* Sr2OBr2 (space group Cmmm), on the lattice of Sr2OCl2: r2SCAN meta-GGA hole mass (harmonic mean over directions) 1.370 m_e